Computed values

We ran DFT (PBE) on the (111) surface of SrH2 (space group Fm-3m) (16.9 Å film) and found that its slab thickness between the outermost nuclei is 15.15 Å and its shortest interatomic distance is 2.502 Å.

When a (110)-oriented δ-titanium hydride surface (space group Fm-3m) (9.3 Å film) is calculated with DFT (PBEsol), the slab thickness between the outermost nuclei is 7.881 Å and the shortest interatomic distance is 1.781 Å.